First-principles data

isotropic Eliashberg theory in r2SCAN run on PdBe2 [Pnma, No. 62] finished: superconducting temperature by isotropic Eliashberg theory in r2SCAN, with any correction for spin-orbit coupling = 0.4 K
isotropic Eliashberg theory in r2SCAN run on Sc4GeS3 [Pmmm], spin-orbit: if heavy finished: superconducting temperature by isotropic Eliashberg theory in r2SCAN, with any correction for spin-orbit coupling = 0.3 K
isotropic Eliashberg theory in r2SCAN run on NaLiC12 [P6/mmm], spin-orbit: if heavy finished: superconducting temperature by isotropic Eliashberg theory in r2SCAN, with any correction for spin-orbit coupling = 0.8 K
isotropic Eliashberg theory in r2SCAN run on aluminum diboride [P6/mmm, No. 191], spin-orbit: if heavy finished: superconducting temperature by isotropic Eliashberg theory in r2SCAN, with any correction for spin-orbit coupling = 2.7 K
isotropic Eliashberg theory in r2SCAN run on ScB2C2 [P4/mbm, No. 127], spin-orbit: if heavy finished: superconducting temperature by isotropic Eliashberg theory in r2SCAN, with any correction for spin-orbit coupling = 1.2 K
Eliashberg theory (on r2SCAN's linear response, with PBEsol's spin-orbit correction) run on HfZrCu [I4mm, No. 107], spin-orbit: if heavy finished: superconducting temperature by isotropic Eliashberg theory in r2SCAN, with any correction for spin-orbit coupling = 0.0 K, superconducting temperature by anisotropic Eliashberg theory in r2SCAN, with any correction for spin-orbit coupling = 0.0 K, electron-phonon coupling λ in r2SCAN, with any correction for spin-orbit coupling = 0.34, logarithmic mean energy of the phonons that couple in r2SCAN, with any correction for spin-orbit coupling = 11.8 meV, Sommerfeld coefficient γ in r2SCAN, with any correction for spin-orbit coupling = 4.51 mJ/(mol K²), product of λ and the phonons' mean square energy = 73 meV²
Eliashberg theory (on r2SCAN's linear response, with PBEsol's spin-orbit correction) run on Lu2Sc2SiBiTe2 [C2/m, No. 12], spin-orbit: if heavy finished: superconducting temperature by isotropic Eliashberg theory in r2SCAN, with any correction for spin-orbit coupling = 0.0 K, superconducting temperature by anisotropic Eliashberg theory in r2SCAN, with any correction for spin-orbit coupling = 0.0 K, electron-phonon coupling λ in r2SCAN, with any correction for spin-orbit coupling = 0.20, logarithmic mean energy of the phonons that couple in r2SCAN, with any correction for spin-orbit coupling = 14.6 meV, Sommerfeld coefficient γ in r2SCAN, with any correction for spin-orbit coupling = 7.27 mJ/(mol K²), product of λ and the phonons' mean square energy = 72 meV²
isotropic Eliashberg theory in r2SCAN run on Sc3ZrN4 [Pm-3m], spin-orbit: if heavy finished: superconducting temperature by isotropic Eliashberg theory in r2SCAN, with any correction for spin-orbit coupling = 0.0 K
isotropic Eliashberg theory in r2SCAN run on MgAl2B2 [P-3m1, No. 164], spin-orbit: if heavy finished: superconducting temperature by isotropic Eliashberg theory in r2SCAN, with any correction for spin-orbit coupling = 3.2 K
isotropic Eliashberg theory in r2SCAN run on Ti4N3 [Cmmm, No. 65], spin-orbit: if heavy finished: superconducting temperature by isotropic Eliashberg theory in r2SCAN, with any correction for spin-orbit coupling = 1.5 K
isotropic Eliashberg theory in r2SCAN run on Nb4CAs3 [P63/mmc], spin-orbit: if heavy finished: superconducting temperature by isotropic Eliashberg theory in r2SCAN, with any correction for spin-orbit coupling = 0.0 K
isotropic Eliashberg theory in r2SCAN run on Zr3Al2 [P4_2/mnm, No. 136], spin-orbit: if heavy finished: superconducting temperature by isotropic Eliashberg theory in r2SCAN, with any correction for spin-orbit coupling = 8.1 K
Eliashberg theory (on r2SCAN's linear response, with PBEsol's spin-orbit correction) run on Sc4Pt4Sb3Te [P-43m], spin-orbit: if heavy finished: superconducting temperature by isotropic Eliashberg theory in r2SCAN, with any correction for spin-orbit coupling = 3.8 K, superconducting temperature by anisotropic Eliashberg theory in r2SCAN, with any correction for spin-orbit coupling = 4.3 K, electron-phonon coupling λ in r2SCAN, with any correction for spin-orbit coupling = 0.73, logarithmic mean energy of the phonons that couple in r2SCAN, with any correction for spin-orbit coupling = 11.7 meV, Sommerfeld coefficient γ in r2SCAN, with any correction for spin-orbit coupling = 27.35 mJ/(mol K²), London penetration depth without defects in r2SCAN, with any correction for spin-orbit coupling = 129 nm
isotropic Eliashberg theory in r2SCAN run on Co2Ni2ZnSi5 [P-3m1, No. 164], spin-orbit: if heavy finished: superconducting temperature by isotropic Eliashberg theory in r2SCAN, with any correction for spin-orbit coupling = 0.0 K
isotropic Eliashberg theory in r2SCAN run on LiMg6B2 [P3m1, No. 156], spin-orbit: if heavy finished: superconducting temperature by isotropic Eliashberg theory in r2SCAN, with any correction for spin-orbit coupling = 0.0 K
isotropic Eliashberg theory in r2SCAN run on ordered CaIn0.5Ga0.5 [Fm-3m, No. 225], spin-orbit: if heavy finished: superconducting temperature by isotropic Eliashberg theory in r2SCAN, with any correction for spin-orbit coupling = 1.9 K
isotropic Eliashberg theory in r2SCAN run on Ca3CdO [Pm-3m], spin-orbit: if heavy finished: superconducting temperature by isotropic Eliashberg theory in r2SCAN, with any correction for spin-orbit coupling = 0.0 K